DFT results

* single Ti atom adsorbed at an A-type, square-microfaceted step of Pt(111): GGA-PBEsol distance to the nearest Pt atom (at the step's foot) 2.42 Å, Bader charge (at the step's foot) 1.46 e, magnitude of its Hirshfeld spin moment (at the step's foot) 0.00 μB